Calculated properties

formula  symmetry  system  theory  remark  result
Sr2SnI6  C2/m  -  rVV10  -  lowest zone-centre optic mode frequency (negative when imaginary) 18.32 1/cm
GeSn  P$\bar{6}$m2  neutral Sn vacancy (site 2 of 3), supercell of 36 atoms, under germanium-rich conditions  DFT (r2SCAN)  doubtful: a label or description may not fit the structure that was computed  defect formation enthalpy ΔH$_f$ 2.27 eV
MgPb$_2$Se$_4$Sn  P$\bar{1}$  Br atom occupying a Se lattice site (next to 1 Mg, 3 Pb and 2 Sn), site fraction 1/16  PET-OMat-S (machine-learned potential)  -  substitution energy E$_{sub}$ -0.23 eV
Fe$_3$Ni$_2$PdPt$_3$  Cm  -  SevenNet-0 (machine-learned potential)  -  atomic volume 13.3 A^3/atom